The (100) surface plane of intermetallic PtTl2 [I4/mcm, no. 140] was studied in DFT (r2SCAN), where its specific surface energy equals 0.35 J m⁻².
Within DFT (r2SCAN), the (010) surface plane of Co19Si8B4 [C2, no. 5] is found to have a specific surface energy of 2.55 J m⁻².